With r2SCAN, we obtain for a Ga atom (bonded to 5 O at 1.83 to 2.10 Å) in amorphous Ga-Zn oxide (Ga:Zn = 5:1) (defect-free, quenched sample 8) (remark: such values missed their lab check; a learned potential made the glass; the sign means little, as η is near 1) a ⁷¹Ga quadrupole coupling C_Q (eQV_zz/h) of 23.8 MHz and an EFG asymmetry parameter η of 0.97.